Simulation summary

RPBE predicts that Si (Fd-3m) (under (111)[11-2] shear, all other stress components relaxed) has a true shear stress (at 1.4% shear strain) of 0.75 GPa, a true shear stress (at 3.5% shear strain) of 1.84 GPa, a true shear stress (at 7% shear strain) of 3.50 GPa, a true shear stress (at 10.5% shear strain) of 4.89 GPa, a true shear stress (at 14% shear strain) of 5.96 GPa and a true shear stress (at 17.5% shear strain) of 6.70 GPa.

r2SCAN predicts that a periodically ordered alloy containing 1 S_N per 8 N lattice sites in AlN (P6$_{3}$mc) (wurtzite-type, uncharged Al$_{8}$N$_{7}$S cell in space group P3m1, under pure shear stress along [-12-10] on (10-10), remaining stresses relaxed) (remark: run without spin, though a magnetic state lies lower at the highest stress) has a true shear stress (at 1.4% shear strain) of 1.65 GPa, a true shear stress (at 3.5% shear strain) of 4.08 GPa, a true shear stress (at 7% shear strain) of 7.95 GPa, a true shear stress (at 10.5% shear strain) of 11.4 GPa, a true shear stress (at 14% shear strain) of 14.3 GPa and a true shear stress (at 17.5% shear strain) of 16.5 GPa.

PBEsol predicts that TaN (P-6m2) (WC-type crystal, [-12-10] shear loading on (10-10), cell otherwise free to relax) has a true shear stress (at 21% shear strain) of 40.0 GPa, a true shear stress (at 24.5% shear strain) of 42.4 GPa, a true shear stress (at 28% shear strain) of 43.0 GPa, a true shear stress (at 29.8% shear strain) of 42.7 GPa and a true shear stress (at 31.5% shear strain) of 41.0 GPa.

RPBE predicts that W (Im-3m) (in shear on (123) along [-1-11], other stresses relaxed) has a true shear stress (at 1.4% shear strain) of 2.12 GPa, a true shear stress (at 3.5% shear strain) of 5.18 GPa, a true shear stress (at 7% shear strain) of 9.76 GPa, a true shear stress (at 10.5% shear strain) of 13.4 GPa, a true shear stress (at 14% shear strain) of 15.9 GPa and a true shear stress (at 17.5% shear strain) of 16.7 GPa.

PBEsol predicts that Al (Fm-3m) (shear plane (111), shear direction [11-2], isotropic tension held at 2 GPa, remaining stresses relaxed, with the hydrostatically expanded crystal as the stress and strain reference) (remark: past the first instability in r2SCAN) has a true shear stress (at 17.5% shear strain) of 2.93 GPa, a true shear stress (at 19.6% shear strain) of 2.99 GPa, a true shear stress (at 21% shear strain) of 2.95 GPa, a true shear stress (at 22.8% shear strain) of 2.86 GPa and a true shear stress (at 24.5% shear strain) of 2.70 GPa.

PBEsol gives CoSi$_{2}$ (Fm-3m) (fluorite phase, (001)[110] shear deformation with the remaining strain components free to relax) (remark: past the first instability in r2SCAN) a true shear stress (at 14% shear strain) of 10.1 GPa, a true shear stress (at 15.8% shear strain) of 10.5 GPa, a true shear stress (at 17.5% shear strain) of 11.8 GPa, a true shear stress (at 21% shear strain) of 15.4 GPa, a true shear stress (at 24.5% shear strain) of 19.0 GPa and a true shear stress (at 28% shear strain) of 22.2 GPa.

r2SCAN predicts that NiAl (Pm-3m) (in shear on (123) along [-1-11], other stresses relaxed) has a true shear stress (at 36.8% shear strain) of 8.51 GPa, a true shear stress (at 38.5% shear strain) of 8.47 GPa, a true shear stress (at 42% shear strain) of 8.46 GPa and a true shear stress (at 45.5% shear strain) of 8.27 GPa.

PBEsol predicts that a periodically ordered alloy containing 1 Ga_C per 16 C lattice sites in C (Fd-3m) (C$_{15}$Ga (F-43m), uncharged cell, pure shear stress on (111) along [11-2], other stresses zero) has a true shear stress (at 21% shear strain) of 49.8 GPa, a true shear stress (at 23.2% shear strain) of 50.9 GPa, a true shear stress (at 24% shear strain) of 51.0 GPa, a true shear stress (at 24.5% shear strain) of 51.1 GPa and a true shear stress (at 25.4% shear strain) of 49.6 GPa.

PBEsol predicts that ScAl$_{3}$ (Pm-3m) (L12 structure, in shear on (111) along [11-2], other stresses relaxed) has a true shear stress (at 14% shear strain) of 6.27 GPa, a true shear stress (at 17.5% shear strain) of 6.57 GPa, a true shear stress (at 19.9% shear strain) of 6.72 GPa, a true shear stress (at 21% shear strain) of 6.71 GPa, a true shear stress (at 22.8% shear strain) of 6.49 GPa and a true shear stress (at 24.5% shear strain) of 5.93 GPa.

RPBE predicts that a periodically ordered alloy containing 1 P_As per 4 As lattice sites in GaAs (F-43m) (Ga$_{4}$As$_{3}$P (P-43m), uncharged cell, pure shear stress on (111) along [11-2], other stresses zero) has a true shear stress (at 1.4% shear strain) of 0.48 GPa, a true shear stress (at 3.5% shear strain) of 1.16 GPa, a true shear stress (at 7% shear strain) of 2.19 GPa, a true shear stress (at 10.5% shear strain) of 3.09 GPa, a true shear stress (at 14% shear strain) of 3.84 GPa and a true shear stress (at 17.5% shear strain) of 4.46 GPa.

r2SCAN predicts that NbN (Fm-3m) (in shear on (001) along [110], other stresses relaxed) (remark: in r2SCAN the structure is unstable, or nearly so, even before it's strained) has a true shear stress (at 17.5% shear strain) of 10.4 GPa, a true shear stress (at 21% shear strain) of 12.0 GPa, a true shear stress (at 24.5% shear strain) of 14.3 GPa, a true shear stress (at 28% shear strain) of 17.2 GPa, a true shear stress (at 31.5% shear strain) of 20.9 GPa and a true shear stress (at 35% shear strain) of 24.6 GPa.

RPBE gives AlRh (Pm-3m) (under (112)[-1-11] shear, all other stress components relaxed) a true shear stress (at 42% shear strain) of 11.5 GPa.

RPBE predicts that Ti (P6$_{3}$/mmc) (under (0001)[1-100] shear, all other stress components relaxed) (remark: in r2SCAN the structure is unstable, or nearly so, even before it's strained; sensitive to the electronic smearing) has a true shear stress (at 18.4% shear strain) of 5.40 GPa, a true shear stress (at 18.8% shear strain) of 5.37 GPa, a true shear stress (at 19.2% shear strain) of 5.18 GPa and a true shear stress (at 21% shear strain) of -0.53 GPa.

r2SCAN gives TiBaO$_{3}$ (P4mm) (tetragonal perovskite structure, in shear on (010) along [001], other stresses relaxed) (remark: in r2SCAN the structure is unstable, or nearly so, even before it's strained) a true shear stress (at 1.4% shear strain) of 0.85 GPa, a true shear stress (at 1.92% shear strain) of 1.41 GPa, a true shear stress (at 2.4% shear strain) of 1.96 GPa, a true shear stress (at 3.5% shear strain) of 3.03 GPa, a true shear stress (at 7% shear strain) of 6.27 GPa and a true shear stress (at 10.5% shear strain) of 8.75 GPa.

r2SCAN gives MoSi$_{2}$ (I4/mmm) (C11b, [100](010) shear, all other σ$_{ij}$ = 0) a true shear stress (at 1.4% shear strain) of 2.85 GPa, a true shear stress (at 3.5% shear strain) of 7.09 GPa, a true shear stress (at 7% shear strain) of 13.9 GPa, a true shear stress (at 10.5% shear strain) of 20.2 GPa and a true shear stress (at 14% shear strain) of 25.5 GPa.

r2SCAN predicts that WSi2 (I4/mmm) (C11b structure, under a constant hydrostatic tension of 2 GPa, in shear on (110) along [1-11], other stresses relaxed, stress and strain counted from the hydrostatic state) has a true shear stress (at 21% shear strain) of 29.3 GPa, a true shear stress (at 24.5% shear strain) of 29.9 GPa and a true shear stress (at 28% shear strain) of 29.0 GPa.